Calculated properties

PBE0-D3(BJ) on r2SCAN+rVV10 geometries predicts that one triplet O2 molecule in amorphous porous organosilicate (SiCOH) with a 2:3 molar ratio of methyl groups to silicon (Si₂₇C₁₈O₄₅H₅₄ structural model) (at one cell's bottleneck, centred 2.96 Å from the nearest atom of the undisturbed glass, closest contact O to H 2.92 Å) (remark: not checked against measurements; the glass is a bond-switching model; the search can miss sites where the gas takes an electron or reacts; a lower path may be missing; the top is approximate, as no saddle converged) has a percolation barrier for permeation through the glass, measured from the free gas of -0.10 eV and a bottleneck energy of the easiest diffusion path through the glass, relative to the most stable site of 0.06 eV.
PBE0-D3(BJ) on r2SCAN+rVV10 geometries gives one Kr atom in low-density a-SiO₂ (at one cell's bottleneck, in a ring of 8 Si and 8 O atoms, centred 2.72 Å from the nearest atom of the undisturbed glass, closest contact Kr to O 2.95 Å) (remark: not checked against measurements; the glass is a bond-switching model) a percolation barrier for permeation through the glass, measured from the free gas of 0.14 eV and a bottleneck energy of the easiest diffusion path through the glass, relative to the most stable site of 0.47 eV.